Calculations on the reaction SiClI* → SiCl* + I* on Si-terminated tetragonal MoSi2(112) with RPBE//rev-vdW-DF2 (remark: not checked against measurements; the surface itself rearranges) yield a surface reaction energy ΔE, each adsorbate in its own cell of -0.40 eV. With r2SCAN+rVV10, we obtain for the reaction [C5H7O2]* + Mo(NtBu)2(NMe2)2 → NMe2* + [C5H7O2]Mo(NtBu)2(NMe2)* (Mo(NtBu)2(NMe2)2 = bis(tert-butylimido)bis(dimethylamido)molybdenum) at a full inhibitor layer of acetylacetone (enol) (bound by Hacac + OH* → C5H7O2* + H2O; 3.6 per nm²), less one molecule per cell, on amorphous Al2O3 with 7.2 OH per 100 Å² of surface (1.11 nm² supercell) (remark: not checked against measurements; one patch of a glass that a learned potential made; the slab has a lower form) a final-state energy with products adsorbed, relative to reactants at infinite separation of 0.67 eV. With optB88-vdW//rev-vdW-DF2, we obtain for the reaction NbH3Cp2* → NbH3(cyclo[CCHCHCHCH])(Cp)* + H* on Si-terminated NbSi2(10-12) (remark: this method puts whole depositions too far uphill) a surface reaction energy ΔE, each adsorbate in its own cell of -0.66 eV. With rev-vdW-DF2//r2SCAN+rVV10, we obtain for the reaction O-H* + MoCp2H2 → O-MoH2(C5H5)* + CpH (MoCp2H2 = bis(cyclopentadienyl)dihydridomolybdenum) on amorphous TiO2 with 4.1 OH per 100 Å² of surface (1.46 nm² supercell) (remark: not checked against measurements; one patch of a glass that a learned potential made) a final-state energy with products adsorbed, relative to reactants at infinite separation of 0.13 eV, a reaction energy to the fully separated products, referenced to the separated reactants of 0.59 eV, an energy of the separated products relative to the separated reactants, with surface annealing of 0.38 eV and a gaseous product desorption energy of 0.46 eV. With HSE06-D3(BJ)//r2SCAN+rVV10, we obtain for the reaction Ru(tmm)(CO)3 → Ru(tmm)(CO)2* + CO (Ru(tmm)(CO)3 = tricarbonyl(trimethylenemethane)ruthenium) at a full inhibitor layer of 3-hexyne (bound by hexyne + H* → C6H11*; 3.0 per nm²), less one molecule per cell, on monoclinic ZrO2(-111), hydroxylated (4.5 bridging OH per nm²) (1.33 nm² supercell) (remark: not checked against measurements; the reference layer relaxed to a lower form) a final-state energy with products adsorbed, relative to reactants at infinite separation of 1.11 eV. With r2SCAN+rVV10, we obtain for the reaction Si-O + HF → Si-F + H-O of one molecule with one Si-O bond in organosilica glass (SiCOH) with equimolar CH3 and Si (model composition Si22C22O33H66) (min. found across such bonds) (remark: this method missed its lab check on reaction energies; the glass is a bond-switching model) an energy of the product minus that of the free molecule plus the empty glass of -0.82 eV. Calculations on the reaction MoCl5 → MoCl4* + Cl* at a full inhibitor layer of aniline (bound by aniline → C6H6N* + ½ H2; 4.3 per nm²) on bare NiAl(110) (0.92 nm² cell) with rev-vdW-DF2//r2SCAN+rVV10 (remark: not checked against measurements; the inhibitors move aside, over an unknown barrier) yield a final-state energy with products adsorbed, relative to reactants at infinite separation of -0.46 eV. Calculations on the reaction CH2NHC* → CHNHC* + H* on Ir(111) with r2SCAN+rVV10//rev-vdW-DF2 (remark: not checked against measurements) yield a surface reaction energy ΔE, each adsorbate in its own cell of 0.14 eV. Calculations on the reaction Mo(NH)Cl2* → MoNCl2* + H* on Mo/N-terminated β-Mo2N(001) with rev-vdW-DF2 (remark: this method puts whole depositions too far uphill) yield a surface reaction energy ΔE, each adsorbate in its own cell of -0.12 eV. Calculations on SiHF(ads) → SiF(ads) + H(ads) on Si-terminated CoSi2(111) with optB88-vdW//rev-vdW-DF2 (remark: not checked against measurements) yield a surface reaction energy ΔE, each adsorbate in its own cell of 0.04 eV. Calculations on the reaction Rh(CH3)(CO)2* → Rh(CO)2* + CH3* on Rh(111) with r2SCAN+rVV10//rev-vdW-DF2 (remark: this method puts whole depositions too far uphill; the slab's lower magnetic state isn't used) yield a surface reaction energy ΔE, each adsorbate in its own cell of -0.19 eV. With RPBE//rev-vdW-DF2, we obtain for the dissociation of adsorbed HCOOH into adsorbed HCOO and H on Cu(111) (remark: not checked against measurements) a surface reaction energy ΔE, each adsorbate in its own cell of -0.16 eV. With r2SCAN+rVV10, we obtain for the etch step *Ga + *OH + HBr(g) → *Ga-Br + H2O(g) (HBr turning OH into H2O) on GaAs(110), with one OH on each top Ga and one H on each top As (1.35 nm² cell) (remark: not checked against measurements; the surface is metastable, as it has a lower form) an energy of the separated products relative to the separated reactants of -0.96 eV, a final-state energy before desorption, relative to the separated reactants of -1.48 eV and an energy change on desorption of the gaseous product of 0.52 eV. Calculations on the reaction Al(N(CH3)2)(EtCp)* → Al(N(CH3)2)* + (EtCp)* on Al/Ir-terminated IrAl(110) with optB88-vdW//rev-vdW-DF2 (remark: this method puts whole depositions too far uphill) yield a surface reaction energy ΔE, each adsorbate in its own cell of -0.14 eV. Calculations on the reaction Ta((CH3)3CN)(N(CH3)2)3* + H* → Ta((CH3)3CN)(N(CH3)2)2* + HN(CH3)2* on Al-terminated Al3Ta(110) with rev-vdW-DF2 (remark: this method puts whole depositions too far uphill) yield a surface reaction energy ΔE, each adsorbate in its own cell of -0.64 eV. With optB88-vdW//rev-vdW-DF2, we obtain for the reaction CH3N(CH2)CHCHN(CH3)CH3* → CH3N(CH2)CHCHN(CH2)CH3* + H* on Ni-terminated δ-Ni2Si(100) (axes b < a < c) (remark: not checked against measurements) a surface reaction energy ΔE, each adsorbate in its own cell of 0.13 eV. With rev-vdW-DF2//r2SCAN+rVV10, we obtain for the reaction O-[C3H9Si]* + HfCp(OMe)3 → O-Hf(C5H5)(OMe)2* + [C3H9Si]OMe (HfCp(OMe)3 = (cyclopentadienyl)trimethoxohafnium) at a full inhibitor layer of (dimethylamino)trimethylsilane (bound by SiMe3(NMe2) + H* → SiC3H9* + C2H7N; 2.8 per nm²), less one molecule per cell, on amorphous SiO2 with 4.1 OH per nm² (1.45 nm² cell) (remark: not checked against measurements; one patch of a glass that a learned potential made; the separated products may be too high; the slab has a lower form) a reaction energy to the fully separated products, referenced to the separated reactants of 0.00 eV. Calculations on the reaction ZnI* → Zn* + I* on Mo(110) with r2SCAN+rVV10//rev-vdW-DF2 (remark: this method puts whole depositions too far uphill; a bond is so stretched that an adsorbate may be little more than its pieces) yield a surface reaction energy ΔE, each adsorbate in its own cell of -0.28 eV. With RPBE//r2SCAN+rVV10, we obtain for the reaction Cl* + H* → HCl(g) (recombinative desorption) at neighbouring atoms of two dimers in one row (Si-Cl and Si-H) on otherwise clean Si0.75Ge0.25(001)-2×1 (2.41 nm² cell) (remark: not checked against measurements; one random arrangement of the alloy) an energy change of reaction, final state = separated products of 2.09 eV. Calculations on the reaction Si-C + H2O → Si-OH + H-C of one molecule with one Si-C bond in hydrogenated amorphous silicon-carbon alloy (a-SiC:H) with 42 at.% H (model composition Si40C44H60) (at a representative 1.9 Å Si–C bond, with the attacked Si coordinated by 4 C, and the leaving C by 2 H and 2 Si at 106°, 108° and 109° to that bond) with rev-vdW-DF2 on r2SCAN+rVV10 geometries (remark: the same calculation in r2SCAN+rVV10 missed its lab check on reaction energies; the glass is a bond-switching model) yield an energy of the product minus that of the free molecule plus the empty glass of 0.90 eV. Calculations on the transfer of one N(CH3)2 group from adsorbed Ti(N(CH3)2)3 to the Al-terminated Al3Ti(110) surface to leave adsorbed Ti(N(CH3)2)2 with optB88-vdW//rev-vdW-DF2 (remark: this method puts whole depositions too far uphill) yield a surface reaction energy ΔE, each adsorbate in its own cell of -0.10 eV. With optB88-vdW//r2SCAN+rVV10, we obtain for the reaction O-H* + Hf(NMe2)4 → O-Hf(NMe2)3* + HNMe2 (Hf(NMe2)4 = tetrakis(dimethylamido)hafnium) at a full inhibitor layer of ethanol (bound by EtOH + OH* → C2H5O* + H2O; 4.7 per nm²), less one molecule per cell, on amorphous Ta2O5 with 4.7 OH per 100 Å² of surface (1.27 nm² supercell) (remark: not checked against measurements; one patch of a glass that a learned potential made; the slab has a lower form) a final-state energy with products adsorbed, relative to reactants at infinite separation of -2.23 eV and a reaction energy to the fully separated products, referenced to the separated reactants of -1.94 eV. With HSE06-D3(BJ)//r2SCAN+rVV10, we obtain for the reaction P (adatom) + Si (top layer) → P (top layer) + Si (adatom) (an adatom's exchange into the top layer) on adsorbate-free Si(001)-(2×1) strained biaxially by +1.5% in the surface plane (2.44 nm² surface cell) (remark: not checked against measurements; a bare dimer is flat rather than buckled in some state; on this stretched face a flat dimer may be lower) a reaction energy (ΔE_rxn) of 0.60 eV and a ΔE_rxn, product at the best site found of 0.32 eV. With optB88-vdW//rev-vdW-DF2, we obtain for CH3NH(ads) → CH3N(ads) + H(ads) on Si-terminated Mo5Si3(110) (remark: not checked against measurements) a surface reaction energy ΔE, each adsorbate in its own cell of -0.33 eV. With rev-vdW-DF2//r2SCAN+rVV10, we obtain for the reaction GeH2(g) → GeH2* (addition to dangling bonds; the Ge atom bridges the two sites) at two bonded surface atoms (bare Si and bare Si) on H/Si(110) surface, H-covered everywhere but the reaction site (1.25 nm² surface cell) (remark: not checked against measurements) a reaction energy ΔE, separated reactants → product of -2.46 eV. Calculations on the elementary step Ta(NH)F3(ad) → TaF3(ad) + NH(ad) on ε-TaN(10-11) terminated by N atoms with RPBE//rev-vdW-DF2 (remark: this method puts whole depositions too far uphill) yield a surface reaction energy ΔE, each adsorbate in its own cell of 0.37 eV. With r2SCAN+rVV10, we obtain for the reaction RuO4 → RuO3* + O* at a full inhibitor layer of butylphosphonic acid (bound by BuPO3H2 → PC4H10O3* + ½ H2; 5.6 per nm²), less one molecule per cell, on clean (100) surface of TiN (1.78 nm² supercell) (remark: not checked against measurements; a surface atom is drawn up, over an unknown barrier; its electronic state is in doubt) a final-state energy with products adsorbed, relative to reactants at infinite separation of -3.94 eV. With HSE06-D3(BJ)//r2SCAN+rVV10, we obtain for the reaction [C4H10N]H* + Ru(EtCp)2 → [C4H10N]Ru(EtCp)* + EtCpH (Ru(EtCp)2 = bis(ethylcyclopentadienyl)ruthenium) at a full inhibitor layer of butylamine (bound by BuNH2 → C4H11N*; 1.7 per nm²) on amorphous Si3N4 with 4.3 NH2 and 4.3 NH per nm² (1.16 nm² cell) (remark: not checked against measurements; its edge-sharing tetrahedra may be unusually reactive; one patch of a glass that a learned potential made; other bonds change too; the slab has a lower form) a reaction energy to the fully separated products, referenced to the separated reactants of 1.01 eV. With RPBE//rev-vdW-DF2, we obtain for the reaction CCHCHO* → CCHCO* + H* on Ru(0001) (remark: not checked against measurements) a surface reaction energy ΔE, each adsorbate in its own cell of -0.03 eV. Calculations on the ligand transfer F* + NbCl5 → Cl* + NbFCl4, which hands Cl to a top Hf atom (originally bonded to 5 F and 3 O) on fluorinated m-HfO2(-111) with 18.3 F/nm² (1.31 nm² surface cell) with r2SCAN+rVV10 (remark: not checked against measurements; the product has a lower form; the starting site has a lower form; the surface is metastable, as it has a lower form) yield an energy of the separated products relative to the separated reactants of 0.65 eV and an energy change on desorption of the gaseous product of 1.54 eV. Calculations on the splitting of adsorbed SiIN(C(CH3)(NCH3))(CH3) into surface-bound SiI and N,N'-dimethylacetamidinate fragments on the CoSi(100) face terminated by both cobalt and silicon (Me-amd: N,N'-dimethylacetamidinate) with optB88-vdW//rev-vdW-DF2 (remark: not checked against measurements; an adsorbate has partly split; close to its periodic image, so may depend on the cell's size) yield a surface reaction energy ΔE, each adsorbate in its own cell of -0.51 eV. Calculations on the reaction Mg-O + H2O → Mg-OH + H-O of one molecule with one Mg-O bond in MgAl2O4 in the amorphous state (one site picked for a low TS, d(Mg–O) = 1.97 Å, CN(attacked Mg) = 5 O, CN(leaving O) = 1 Al + 2 Mg, angles to the bond at O = 94°, 137°) with r2SCAN on r2SCAN+rVV10 geometries (remark: the same calculation in r2SCAN+rVV10 missed its lab check on reaction energies; a learned potential made the glass; other bonds change too; the search is unsure in glasses with a metal; the molecule falls apart with no barrier; the attacked bond doesn't fully break) yield an energy of the product minus that of the free molecule plus the empty glass of -0.39 eV.